Computed values

1. α-quartz SiO$_2$(0001) with 9.7 OH per nm², all in geminal Si(OH)2 pairs, etch step (*O)2SiF2 + HF(g) → (*O)SiF3 + *OH (HF breaking the Si-O back bond, with a neighbouring group of the surface as the proton's relay), cell area 1.44 nm²: HSE06-D3(BJ)//r2SCAN+rVV10 (remark: r2SCAN+rVV10 missed its lab check on barriers; a higher saddle may lie on the way; the saddle covers only a later part of the step) energy barrier from the adsorbed state 1.28 eV